Computed values

[PBEsol] URe2 (Cmcm), +3% biaxial strain in the (001) plane, other dimensions held: density of states within about 0.4 eV of the Fermi level = 1.754 states/eV per atom, energy relative to the unstrained cell = 51.80 meV/atom, mean in-plane stress, positive in tension = 14.60 GPa
[AM05] Al3NiNb2 (P6_3/mmc), +1.2% (10-10) biaxial strain: density of states within about 0.4 eV of the Fermi level = 0.525 states/eV per atom
[WC] BiSnAg2Te4 (P2/m): density of states within about 0.4 eV of the Fermi level = 0.320 states/eV per atom
[r2SCAN] Mo3Sb7 (Im-3m), +2% uniaxial strain along [001]: density of states within about 0.4 eV of the Fermi level = 0.788 states/eV per atom, energy relative to the unstrained cell = 2.910 meV/atom, uniaxial stress, positive in tension = 2.079 GPa
[HISS] CuNiO2 (Pmmm): density of states within about 0.4 eV of the Fermi level = 0.209 states/eV per atom
[LDA] BiPd2SbAs2 (P2_1): density of states within about 0.4 eV of the Fermi level = 0.379 states/eV per atom
[rVV10] C10H6F2AuI4N2 (P-1) (remark: doubtful: the average over energy may be far from the value at the Fermi level itself, and can even change the other way): density of states within about 0.4 eV of the Fermi level = 0.111 states/eV per atom
[r2SCAN] Ni3CoFe4B4 (Amm2): density of states within about 0.4 eV of the Fermi level = 0.511 states/eV per atom, spin polarisation near the Fermi level = -44.51 %, largest spin moment on one atom = 2.655 μB